DFT results

[DFT (r2SCAN)] SiO2 (silica) (P41212), (101) facet, α-cristobalite structure, 16.1 Å slab, relaxed in the 1×1 cell, cut between atomic planes 0.43 Å apart, with O outermost on both sides, for the Si atom 1.05 Å below the outermost atom (remark: may depend on the slab's thickness; the slab may have begun to change phase, so it may depend on the thickness; the clean faces are a reconstruction, which may need heat to form): outward displacement from the ideal bulk position = 0.01 Å, displacement parallel to the surface from the ideal bulk site = 1.37 Å, net Bader charge = 3.23 e, closest Si-O contact = 1.617 Å
[HSE06+D3(BJ)//r2SCAN+rVV10] single Re adatom on Si(111):CH3 with every top Si atom bearing one CH3, unreacted with the surface (remark: the same calculation in r2SCAN+rVV10 missed its lab check; rests on an intact structure that is metastable against reacting with the surface): energy released on adsorbing a free atom from vacuum (positive if exothermic) = 0.30 eV
[HSE06 on r2SCAN geometries] amorphous In-Ga-Zn oxide (In:Ga:Zn = 10:1:1), In atom (bonded to 5 O; to 4 O without the defect; 3.14 Å from the defect) at an O vacancy with one H 2.3 Å away (charge -1; as H on metal; the missing O was bonded to 3 In; the metals nearest to the vacant site are In at 1.5 Å, In at 1.9 Å, In at 2.3 Å, In at 3.1 Å and In at 3.5 Å) (remark: such values missed their lab check, which had only other elements; a learned potential made the glass; it may ionize in a larger cell; metals trap two of the electrons, and in HSE06 such forms are almost never as stable as charge +1): QCC C_Q for In-115 = 269 MHz
[HSE06 on r2SCAN geometries] amorphous In-Ga oxide (In:Ga = 2:1), O atom (bonded to 2 In and 2 Ga; 3.54 Å from the defect) at two interstitial H from a split H2 (charge 0; as one H on metal and a hydroxyl; the metals nearest to either H are In at 1.8 Å, Ga at 2.6 Å, In at 2.7 Å, In at 2.7 Å and In at 2.8 Å) (remark: such values missed their lab check; a learned potential made the glass): C_Q (e²qQ/h) of ¹⁷O = -3.36 MHz